First-principles data

compound, space group, theory, result
NiNpMoO6, P-31c, r2SCAN+U shifted to the HSE06 gap, long-wavelength index of refraction 2.80; ε_inf 7.83; 589 nm refractive index 3.06; long-wavelength birefringence 0.064; birefringence at a wavelength of 589 nm 0.456; photon energy hν at the 1 per micron onset of direct absorption 1.33 eV
Ni15IrZn4, "P4/mmm, tetragonal", r²SCAN, absolute local spin moment on Ir including SOC 0.67 μ_B; total spin magnetization with SOC 7.93 μB per formula unit